First-principles data

When NiRh$_2$Pt (No. 123) is calculated with r²SCAN, the N_3d(E$_F$) of Ni in states/(eV·Ni atom) is 0.94, the N_4d(E$_F$) of Rh in states/(eV·Rh atom) is 1.10 and the N_5d(E$_F$) of Pt in states/(eV·Pt atom) is 0.68.
When CsNaOs2O8 (P-3m1) is calculated with r²SCAN, the formation enthalpy is -1.34 eV/atom.